Calculated properties

monoclinic HfO2 (space group P21/c), Sc on Hf's site next to interstitial Cu, charge -2 / r²SCAN / average Bader charge of 2 O atoms 1.6 Å from the defect center -1.29 e / O Bader charge (one atom, 2.4 Å from the defect center) -1.30 e / O Bader charge (one atom, 2.5 Å from the defect center) -1.36 e / O Bader charge (one atom, 2.8 Å from the defect center) -1.36 e / O Bader charge (one atom, 3.0 Å from the defect center) -1.37 e / Hf Bader charge (one atom, 3.1 Å from the defect center) 2.47 e
a-InZnO (In:Zn = 5:1), Zn atom (bonded to 4 O; 3.36 Å from the defect) at an O vacancy (charge 0; the missing O was bonded to 3 In; nearest metals In at 1.8 Å, In at 1.9 Å, In at 2.2 Å, Zn at 3.4 Å and Zn at 3.5 Å) / HSE06 on r2SCAN geometries (remark: such values missed their lab check; a learned potential made the glass; it may ionize in a larger cell; includes a lasting rearrangement of the glass) / ⁶⁷Zn quadrupolar coupling constant C_Q 14.4 MHz
amorphous indium gallium zinc oxide with an atomic ratio of In:Ga:Zn = 5:1:6, Zn atom (bonded to 4 O; 3.09 Å from the defect) at an O vacancy with one H 2.7 Å away (charge -1; as H on metal; the missing O was bonded to 1 In and 3 Zn; the metals nearest to the vacant site are Zn at 1.6 Å, Zn at 1.8 Å, In at 2.0 Å, Zn at 2.2 Å and Zn at 3.1 Å) / HSE06 on r2SCAN geometries (remark: such values missed their lab check; a learned potential made the glass; it may ionize in a larger cell; metals trap two of the electrons, and in HSE06 such forms are almost never as stable as charge +1) / ⁶⁷Zn quadrupolar coupling constant C_Q -17.4 MHz
amorphous indium gallium zinc oxide with an atomic ratio of In:Ga:Zn = 1:2:1, Ga atom (bonded to 5 O; to 6 O without the defect; 2.36 Å from the defect) at an O vacancy holding two H (charge +2; as one H on metal and a hydroxyl; the missing O was bonded to 2 Ga and 1 Zn; nearest metals Ga at 1.7 Å, Zn at 2.1 Å, Ga at 2.9 Å, Ga at 3.1 Å and Zn at 3.3 Å) / LAK on r2SCAN geometries (remark: such values missed their lab check; a learned potential made the glass; includes a lasting rearrangement of the glass) / NQCC C_Q for Ga-71 8.4 MHz